| Compound | Space group | System | Functional | Remark | Result |
|---|---|---|---|---|---|
| bare molybdenum (110) substrate | - | band of the rock of CH3 bonded to Al and Mo (the higher in wavenumber of 2 such; one mode per cell) at the reacting site after the step AlHMe2 → AlMe2* + H*, simulation cell of 1.1 nm² | r²SCAN+rVV10 | such values missed their lab check in r2SCAN+rVV10; the product may have lower forms | vibrational frequency in the harmonic approximation 642 cm⁻¹; harmonic frequency of the deuterated isotopologue (D replacing H) 489 cm⁻¹ |
| AlN(101̄0) surface with each top-layer Al capped by one NH₂ and each top-layer N by one H | - | band of the bend of NH bonded to Al and Hf (mixed with the Hf-N stretch of NH bonded to Al and Hf; the higher in wavenumber of 2 such; one mode per cell) at the reacting site after the step N-H* + HfCl4 → N-HfCl3* + HCl, simulation cell of 0.9 nm² | r²SCAN+rVV10 | not checked against measurements; noisy force constants; the product may have lower forms | IIR per cell (E ⊥ surface) 89 km/mol |
| CuAu-I ordered InGaAs2 | P-4m2 | Te on As's site next to Zn on Ga's site, an ordered alloy, in its lowest form at each charge | hybrid DFT (HSE06) | not checked against measurements | minimum principal component of the elastic dipole tensor for q = 0 (positive = expansive) 4.4 eV; intermediate eigenvalue of the elastic dipole tensor in charge state 0 (positive for lattice expansion) 4.5 eV; elastic dipole tensor, max. principal value (q = 0, > 0 for expansion) 5.7 eV |
| [Ce(H₂PO₄)(H₂O)₈]³⁺(aq) + H₂PO₄⁻(aq) ⇌ [Ce(H₂PO₄)₂(H₂O)₇]²⁺(aq) + H₂O | - | ligand, in any protonation state: phosphate | PBE0-D3(BJ)/SMD//B3LYP-D4 with no outer waters | the same calculation in ωB97M-V/SMD missed its lab check; the method's mean absolute error on like measurements is 10.0 log units | log stability constant (log₁₀ K) at 25 °C 14.1 |